Computed values

At the PBEsol level, B in an interstitial position in disilicon dinitride oxide (Cmc21) (most stable configuration on the diffusion path) (remark: a rival form or path lies close; not checked against measurements) shows a lowest principal value of the defect elastic dipole, q = +3, Fermi energy at the valence-band maximum (expansion positive) of -20.2 eV, an intermediate principal value of the elastic dipole tensor (positive = expansive) for charge state +3, Fermi level at the VBM of -3.3 eV and a highest elastic dipole principal value for the defect with charge +3, Fermi level at the top of the valence band (expansion positive) of -0.6 eV.
At the RPBE level, the complex formed by substitutional P on the N site and a N vacancy in WC-type tantalum nitride (most stable configuration on the diffusion path) (remark: a rival form or path lies close; a doubtful electronic state; not checked against measurements) shows a lowest principal elastic dipole moment (positive sign: defect expands the lattice) of 21.6 eV, a middle principal value of the elastic dipole tensor Pij (positive = expands the crystal) of 21.6 eV and a largest principal value of the elastic dipole tensor (positive for lattice expansion) of 22.3 eV.
According to HSE06, the complex formed by substitutional Lu on the Hf site and substitutional Sn on the Hf site in m-hafnium oxide (lowest-energy configuration for each charge state) (remark: the supercell may bias an open shell's anisotropy; not checked against measurements) has a lowest principal value of the force dipole tensor at defect charge q = 0 (positive when it dilates the crystal) of 5.0 eV, an intermediate eigenvalue of the elastic dipole tensor in charge state 0 (positive for lattice expansion) of 11.1 eV and a largest eigenvalue of the defect force-dipole tensor at charge 0 (positive when the defect expands the lattice) of 13.6 eV.
At the HSE06 level, Ca in an interstitial position in θ-alumina (most stable configuration on the diffusion path) (remark: not checked against measurements) shows a lowest principal value of the defect elastic dipole, q = +2, Fermi energy at the valence-band maximum (expansion positive) of 15.5 eV, an intermediate principal value of the elastic dipole tensor (positive = expansive) for charge state +2, Fermi level at the VBM of 19.6 eV and a highest elastic dipole principal value for the defect with charge +2, Fermi level at the top of the valence band (expansion positive) of 39.6 eV.